Computed values

| formula | symmetry | experiment | theory | result |
|---|---|---|---|---|
| CsBiBeCl6 | P3 | - | r2SCAN shifted to the HSE06 gap + spin-orbit coupling | ordinary refractive index at 589 nm 1.86; refractive index for 589 nm light polarised parallel to the c-axis 1.78 |
| K2ErBiSe4 | P2/m | - | r2SCAN+rVV10 shifted to the HSE06 gap | refractive index n for 589 nm light polarised almost normal to the a–b plane 2.63; n(589 nm) at 5° from the a axis 2.98; refractive index along the b axis at 589 nm 2.98 |
| S2TeY2 | Immm | - | r2SCAN+rVV10 shifted to the HSE06 gap | RI at 589 nm (along a) 2.89; refractive index along the b axis at 589 nm 2.50; refractive index for 589 nm light polarised parallel to the c-axis 2.74 |
| O7Pb3Si2 | R-3c | refractive index 2.07 (barysilite, at 589 nm, in the basal plane), refractive index 2.05 (barysilite, at 589 nm, along c) | r2SCAN shifted to the HSE06 gap | ordinary refractive index at 589 nm 2.03; refractive index for 589 nm light polarised parallel to the c-axis 2.02 |
| MnV(P2O7)2 | P1 | - | r2SCAN+U shifted to the HSE06 gap | refractive index at 589 nm in a direction 49° from the b axis 1.97; n at 589 nm along the indicatrix axis 40° from the crystallographic c axis 2.50; n(589 nm) at 39° from the a axis 2.86 |
| C2H3F2NO | P2_1/c | - | r2SCAN+rVV10 shifted to the HSE06 gap | refractive index along the b axis at 589 nm 1.46; refractive index n for 589 nm light polarised almost normal to the a–b plane 1.50; n(589 nm) at 3° from the a axis 1.69 |
| Cl2NbS4Tl5 | Amm2 | - | r2SCAN+rVV10 shifted to the HSE06 gap | RI at 589 nm (along a) 2.80; refractive index along the b axis at 589 nm 2.68; refractive index for 589 nm light polarised parallel to the c-axis 2.60 |
| NpO5Tl4 | I4/m | - | r2SCAN shifted to the HSE06 gap | ordinary refractive index at 589 nm 2.66; refractive index for 589 nm light polarised parallel to the c-axis 2.63 |
| Mg2NbO6Sc | R3 | - | r2SCAN shifted to the HSE06 gap | ordinary refractive index at 589 nm 2.06; refractive index for 589 nm light polarised parallel to the c-axis 2.00 |
| CoF4Sr | Ama2 | CoF4Sr (phase not stated): refractive index 1.477 (at 589 nm, least principal value), refractive index 1.496 (at 589 nm, greatest principal value) | r2SCAN+U shifted to the HSE06 gap | RI at 589 nm (along a) 1.51; refractive index along the b axis at 589 nm 1.50; refractive index for 589 nm light polarised parallel to the c-axis 1.52 |
| Ag2As3 | C2/m | - | r2SCAN shifted to the HSE06 gap | n(589 nm) at 17° from the a axis 4.45; refractive index along the b axis at 589 nm 4.57; n at 589 nm along the indicatrix axis 39° from the crystallographic c axis 4.90 |
| C10H8Br2N2Zn | P-1 | - | r2SCAN+rVV10 shifted to the HSE06 gap | n(589 nm) at 32° from the a axis 1.66; refractive index at 589 nm in a direction 21° from the b axis 1.96; n at 589 nm along the indicatrix axis 50° from the crystallographic c axis 2.11 |
| C5H10N2S5 | P-1 | - | r2SCAN+rVV10 shifted to the HSE06 gap | principal refractive index at 589 nm approximately along b* 1.73; n(589 nm) at 8° from the a axis 1.99; n at 589 nm along the indicatrix axis 4° from the crystallographic c axis 2.27 |
| Co2F5 | Cc | - | r2SCAN+U shifted to the HSE06 gap | n(589 nm) at 4° from the a axis 1.84; refractive index n for 589 nm light polarised almost normal to the a–b plane 2.02; refractive index along the b axis at 589 nm 2.50 |
| F7PtSc | P2_1/c | - | r2SCAN shifted to the HSE06 gap | refractive index along the b axis at 589 nm 1.71; n at 589 nm along the indicatrix axis 10° from the crystallographic c axis 1.72; index of refraction at 589 nm approximately perpendicular to the bc-plane 1.73 |
| GeI2SmY | P3m1 | - | r2SCAN+rVV10 shifted to the HSE06 gap | ordinary refractive index at 589 nm 1.98; refractive index for 589 nm light polarised parallel to the c-axis 3.35 |
| RaAlH5 | Pna21 | - | r2SCAN shifted to the HSE06 gap | RI at 589 nm (along a) 2.07; refractive index along the b axis at 589 nm 2.07; refractive index for 589 nm light polarised parallel to the c-axis 2.08 |
| NaNbSe2 | P6_3/mmc | - | r2SCAN shifted to the HSE06 gap | ordinary refractive index at 589 nm 4.40; refractive index for 589 nm light polarised parallel to the c-axis 3.07 |
| BaCs2O7Pu2 | I4/mmm | - | r2SCAN shifted to the HSE06 gap | ordinary refractive index at 589 nm 2.11; refractive index for 589 nm light polarised parallel to the c-axis 2.15 |
| CdNp3Rb2S8 | Cm | - | r2SCAN+rVV10 shifted to the HSE06 gap | n(589 nm, E ⊥ ab) 2.07; RI at 589 nm (along a) 2.44; refractive index along the b axis at 589 nm 2.45 |
| Ge2I2Se | R-3m | - | r2SCAN+rVV10 shifted to the HSE06 gap | ordinary refractive index at 589 nm 5.08; refractive index for 589 nm light polarised parallel to the c-axis 4.25 |
| CdPaBr6 | C2/m | - | r2SCAN+rVV10 shifted to the HSE06 gap | refractive index along the b axis at 589 nm 1.91; n at 589 nm along the indicatrix axis 54° from the crystallographic c axis 1.95; n(589 nm) at 34° from the a axis 1.97 |
| CdAl4As4Se | R3m | - | r2SCAN shifted to the HSE06 gap | ordinary refractive index at 589 nm 3.03; refractive index for 589 nm light polarised parallel to the c-axis 3.10 |
| La2PuS6Tl3 | C2/m | - | r2SCAN+rVV10 shifted to the HSE06 gap | refractive index n for 589 nm light polarised almost normal to the a–b plane 2.48; refractive index at 589 nm in a direction 5° from the b axis 2.52; n(589 nm) at 7° from the a axis 2.53 |